ωB97X-D3(BJ) run on gas-phase abstraction reaction of NbBr₅ with SiH₃ to give NbBr₄ and SiH₃Br finished: Hirshfeld stockholder charge on the first product's niobium atom = 0.55 e, r_Si–Br (new bond in product 2) = 2.21 Å, Mayer bond order of the new Si-Br bond in the second product = 1.13, Hirshfeld charge of the silicon atom in the second product = 0.31 e